Calculated properties

r²SCAN gives Hf₃Rh₂V (space group P4/mmm, no. 123) a normalized volume derivative of the magnetic moment, (V/M)(dM/dV) of 1.80 and a modulus of hydrostatic compression of 159 GPa.